First-principles data

Within GGA-PBEsol, the band of the antisymmetric Si-C stretch of CH3 bonded to Si (mixed with the rock of CH3 bonded to Si; 2 modes per cell) at the reacting site after the step Si-H* + SiMe3(NMe2) → Si-SiMe3* + HNMe2 on Si(100)-(2×1), with one H on each dimer atom (1.2 nm² cell) (remark: the product may have lower forms) is found to have an intensity-weighted centroid of the harmonic frequencies of 671 cm^-1.
The band of the antisymmetric Ru-B stretch of B bonded to three Ru (mixed with the antisymmetric stretch of H bonded to B and Ru; the higher in wavenumber of 2 such; one mode per cell) at the reacting site after the step BH3 → BH2* + H* on pristine Ru(0001) (1.0 nm² cell) was studied in GGA-PBEsol (remark: such values missed their lab check in r2SCAN+rVV10; the product may have lower forms), where its vibrational frequency in the harmonic approximation equals 458 cm^-1.